isotropic Eliashberg theory in r²SCAN run on antiperovskite La₃AlN finished: r2SCAN superconducting transition temperature from isotropic Eliashberg theory = 0.1 K